## SnIn<sub>2</sub>PdIr<sub>2</sub>Y<sub>3</sub> (space group Amm2, No. 38), (131) surface plane, terminated by Pd<sub>0.5</sub>In (out of PdIn) over Y
r²SCAN results
work function φ: 3.92 eV

## AlLa<sub>3</sub>O (space group Pm-3m, No. 221), (111) surface plane, terminated by a half layer of O over La<sub>3</sub>Al
r2SCAN+rVV10 results
work function φ: 3.26 eV

## A15 Cr<sub>3</sub>Si, (111) surface plane, terminated by a half layer of Cr over Si
r²SCAN results
work function φ: 4.21 eV
observed: Cr3Si (phase not stated): work function 3.23 eV (1400 K, thermionic emission)

## Ga<sub>2</sub>CoHf<sub>6</sub> (space group P-62m, No. 189), (11-20) surface plane, terminated by Hf over 2 Hf
r²SCAN results
work function φ: 3.78 eV

## HfZr4N5 (space group I4/m), (100) surface, ending in ZrN over ZrN and HfN
r²SCAN results
work function φ: 2.30 eV

## TaAuTe<sub>5</sub> (space group Cmcm, No. 63), (010) surface plane, terminated by Te over 4 Te
r2SCAN+rVV10 results
work function φ: 4.59 eV

## Co<sub>2</sub>Y<sub>3</sub>Ge<sub>4</sub> (space group C2/m, No. 12), (001) surface plane, terminated by Y over Co
r²SCAN results
work function φ: 2.85 eV

## HgGeS (space group Pmmn, No. 59), (012) surface plane, terminated by S over Hg
r2SCAN+rVV10 results
work function φ: 4.40 eV